Tris(cyclopentadienyl)lanthanum adsorbed on a full inhibitor layer of aniline (bound by aniline → C6H6N* + ½ H2; 4.5 per nm²) on bare TiN(100) (1.78 nm² cell) was studied in optB88-vdW//r²SCAN+rVV10 (remark: not checked against measurements; its electronic state is in doubt), where its adsorption energy for molecular (undissociated) adsorption, negative if favorable equals -0.99 eV.
MoO2Cl2 adsorbed on a full inhibitor layer of (dimethylamino)trimethylsilane (bound by SiMe3(NMe2) + F* → C2H6N* + SiC3H9F; 2.5 per nm²), less one molecule per cell, on non-crystalline HfO₂ with an areal fluorine density of 6.7 atoms nm⁻² (1.19 nm² surface unit cell) was studied in ωB97M-V//r²SCAN+rVV10 (remark: not checked against measurements; one patch of a glass that a learned potential made; the slab has a lower form), where its adsorption energy for molecular (undissociated) adsorption, negative if favorable equals -1.35 eV.
AlCl3 adsorbed on a full inhibitor layer of butanethiol (bound by BuSH → C4H9S* + ½ H2; 5.9 per nm²) on bare Mo(110) (1.54 nm² cell) was studied in rev-vdW-DF2//r²SCAN+rVV10 (remark: not checked against measurements), where its adsorption energy for molecular (undissociated) adsorption, negative if favorable equals -0.42 eV.
(1-ethyl-1,4-cyclohexadiene)(ethylbenzene)ruthenium adsorbed on amorphous Si2N2O with 1.7 NH2, 3.4 OH and 3.4 NH per nm² (1.18 nm² cell) was studied in HSE06-D3(BJ)//r²SCAN+rVV10 (remark: not checked against measurements; one patch of a glass that a learned potential made; the slab has a lower form), where its adsorption energy for molecular (undissociated) adsorption, negative if favorable equals -1.08 eV.
Tris(acetylacetonato)ruthenium adsorbed on a full inhibitor layer of butanethiol (bound by BuSH → C4H9S* + ½ H2; 5.7 per nm²) on bare Ru(0001) (1.57 nm² cell) was studied in rev-vdW-DF2//r²SCAN+rVV10 (remark: not checked against measurements), where its adsorption energy for molecular (undissociated) adsorption, negative if favorable equals -0.70 eV.
Within RPBE//r²SCAN+rVV10, H2O adsorbed on a full inhibitor layer of (diethylamino)trimethylsilane (bound by SiMe3(NEt2) → SiC7H18N* + ½ H2; 2.0 per nm²) on bare W(110) (1.48 nm² cell) (remark: r2SCAN+rVV10 missed its lab check on layers' densities and losses) is found to have an adsorption energy for molecular (undissociated) adsorption, negative if favorable of 0.39 eV.
Tetrakis(dimethylamido)hafnium adsorbed on a full inhibitor layer of acetic acid (bound by AcOH → C2H3O2* + ½ H2; 7.2 per nm²) on clean Pt(111) surface (1.67 nm² surface unit cell) was studied in rev-vdW-DF2//r²SCAN+rVV10 (remark: not checked against measurements), where its adsorption energy for molecular (undissociated) adsorption, negative if favorable equals -0.46 eV.
Within HSE06-D3(BJ)//r²SCAN+rVV10, Mo(CO)6 adsorbed on a full inhibitor layer of octylphosphonic acid (bound by OctPO3H2 → OctPO3H2*; 4.5 per nm²) on amorphous Al2O3 with 7.2 OH per nm² (1.11 nm² cell) (remark: not checked against measurements; one patch of a glass that a learned potential made; the reference layer relaxed to a lower form; the slab has a lower form) is found to have an adsorption energy for molecular (undissociated) adsorption, negative if favorable of -0.54 eV.
HfCl4 adsorbed on a full inhibitor layer of (dimethylamino)trimethylsilane (bound by SiMe3(NMe2) → SiC3H9* + C2H6N*; 0.7 per nm²) on dehydrated surface of amorphous SiO₂ bearing strained, exposed Si centers and 1.4 free OH groups per square nanometer (1.45 nm² surface unit cell) was studied in ωB97M-V//r²SCAN+rVV10 (remark: not checked against measurements; one patch of a glass that a learned potential made; the slab has a lower form), where its adsorption energy for molecular (undissociated) adsorption, negative if favorable equals -1.06 eV.
Within r²SCAN+rVV10, (cyclopentadienyl)tris(dimethylamido)hafnium adsorbed on a full inhibitor layer of isopropanol (bound by iPrOH → C3H7O* + ½ H2; 3.4 per nm²), less one molecule per cell, on clean Cu(111) surface (1.48 nm² surface unit cell) (remark: not checked against measurements) is found to have an adsorption energy for molecular (undissociated) adsorption, negative if favorable of -1.10 eV.
Within rev-vdW-DF2//r²SCAN+rVV10, HfCl4 adsorbed on a full inhibitor layer of aniline (bound by aniline → C6H6N* + ½ H2; 2.4 per nm²), less one molecule per cell, on clean Ta(110) surface (1.23 nm² surface unit cell) (remark: not checked against measurements) is found to have an adsorption energy for molecular (undissociated) adsorption, negative if favorable of -2.94 eV.
Bis(ethylcyclopentadienyl)ruthenium adsorbed on a full inhibitor layer of (dimethylamino)trimethylsilane (bound by SiMe3(NMe2) + H* → SiC3H9* + C2H7N; 2.3 per nm²), less one molecule per cell, on hydroxylated rutile SnO₂(110), with 4.7 terminal OH and 4.7 bridging OH per nm² (1.29 nm² surface unit cell) was studied in rev-vdW-DF2//r²SCAN+rVV10 (remark: not checked against measurements; sensitive to the slab's thickness), where its adsorption energy for molecular (undissociated) adsorption, negative if favorable equals -0.91 eV.
Within rev-vdW-DF2//r²SCAN+rVV10, MoO2Cl2 adsorbed on a full inhibitor layer of butanethiol (bound by BuSH → C4H9S* + ½ H2; 7.0 per nm²), less one molecule per cell, on clean Rh(111) surface (0.99 nm² surface unit cell) (remark: not checked against measurements; its electronic state is in doubt; r2SCAN+rVV10's magnetism here may be an artefact; the reference layer relaxed to a lower form) is found to have an adsorption energy for molecular (undissociated) adsorption, negative if favorable of -0.62 eV.
Bis(cyclopentadienyl)dihydridomolybdenum adsorbed on a full inhibitor layer of acetic acid (bound by AcOH + NH2* → C2H3O2* + NH3; 4.3 per nm²), less one molecule per cell, on amorphous Si3N4 with 4.3 NH2 and 4.3 NH per nm² (1.16 nm² cell) was studied in optB88-vdW//r²SCAN+rVV10 (remark: not checked against measurements; one patch of a glass that a learned potential made; the slab has a lower form), where its adsorption energy for molecular (undissociated) adsorption, negative if favorable equals -1.04 eV.
H2O adsorbed on a full inhibitor layer of 3-hexyne (bound by hexyne → C6H9* + ½ H2; 3.4 per nm²) on bare Co(0001) (1.47 nm² cell) was studied in r²SCAN+rVV10 (remark: this method missed its lab check on layers' densities and losses), where its adsorption energy for molecular (undissociated) adsorption, negative if favorable equals -0.23 eV.
Within r²SCAN+rVV10, Mo(CO)6 adsorbed on GaN(0001), with OH on three in four of the top Ga atoms and H2O on the rest (1.05 nm² cell) (remark: not checked against measurements; the polar slab has an unscreened field; the slab has a lower form) is found to have an adsorption energy for molecular (undissociated) adsorption, negative if favorable of -0.44 eV.